Calculated properties

The Cd_Ca defect in CaPt2In (P63/mmc, hexagonal) (substitution level 1/8) was studied in optB88-vdW, where its density of states within about 0.4 eV of the Fermi level equals 0.402 states/eV per atom.